Task: estimate the GGA-PBE result for CeCu₂In [Fm3̄m, #225].
Answer: crystallographic density D_x 8.22 g/cm³, ΔE vs. competing phases 3 meV atom⁻¹, cohesive energy (E_coh) 3.68 eV/atom and electronic density of states at the Fermi level N(E_F) 1.26 per eV per atom

Task: estimate the r2SCAN+rVV10 result for Ag2HgSnS4 [P2/m].
Answer: crystallographic density D_x 6.98 g/cm³, ΔE vs. competing phases 57 meV atom⁻¹, cohesive energy (E_coh) 3.11 eV/atom and electronic density of states at the Fermi level N(E_F) 0.31 per eV per atom
In the lab, Ag2HgSnS4 (orthorhombic) shows a density of 5.774 g/cm³ (calculated from lattice parameters, X-ray).

Q: What does r2SCAN+rVV10 give for PtSi₂O₆ [P1̄, #2]?
A: The crystallographic density D_x is 5.20 g/cm³ and the cohesive energy (E_coh) is 5.80 eV/atom.

Task: estimate the r2SCAN+D4 result for ZrI3 [Pmmn].
Answer: crystallographic density D_x 4.93 g/cm³ and ΔE vs. competing phases -57 meV atom⁻¹
In experiments on ZrI3 (phase not stated), the density is 5.18 g/cm³.